DFT results

r2SCAN+rVV10 run on bare tungsten(110), reaction [C3H4F3S]* + MoCl5 → Cl* + [C3H4F3S]MoCl4* at a full inhibitor layer of CF3C2H4SH (bound by CF3C2H4SH → C3H4SF3* + ½ H2; 6.1 per nm²), less one molecule per cell,, lateral cell area: 1.48 nm² (remark: not checked against measurements; the reference layer relaxed to a lower form) finished: energy change of reaction from isolated reactants to adsorbed products = -3.35 eV, ΔE, separated reactants → separated products = 0.59 eV
r2SCAN+rVV10 run on α-cristobalite SiO2(101) with 4.9 Cl per nm², reaction MoOCl4 → MoOCl3* + Cl* (opening one of the surface's Si-O bonds), 1.63 nm² cell finished: transition-state Bader charge of the reacting Si atom = 3.31 e, transition-state Bader charge of the reacting O atom = -1.63 e, transition-state Bader charge of the reacting Mo atom = 2.36 e, transition-state Bader charge of the reacting Cl atom = -0.76 e
HSE06-D3(BJ)//r2SCAN+rVV10 run on amorphous HfO₂ film surface with an areal OH density of 6.7/nm², reaction [C6H6N]* + HfCp(OMe)3 → OMe* + [C6H6N]Hf(C5H5)(OMe)2 (HfCp(OMe)3 = (cyclopentadienyl)trimethoxohafnium) at a full inhibitor layer of aniline (bound by aniline + OH* → C6H6N* + H2O; 4.2 per nm²), less one molecule per cell,, lateral cell area: 1.19 nm² (remark: not checked against measurements; one patch of a glass that a learned potential made) finished: ΔE, separated reactants → separated products = 0.32 eV
r2SCAN+rVV10 run on clean (100) surface of TiN, reaction [C2H5S]* + Ru(tmm)(CO)3 → [C2H5S]Ru(tmm)(CO)2* + CO (Ru(tmm)(CO)3 = tricarbonyl(trimethylenemethane)ruthenium) at a full inhibitor layer of diethyl disulfide (bound by Et2S2 → 2 C2H5S*; 2.8 per nm²), lateral cell area: 1.78 nm² (remark: not checked against measurements; other bonds change too) finished: energy change of reaction from isolated reactants to adsorbed products = 1.30 eV, ΔE, separated reactants → separated products = 1.32 eV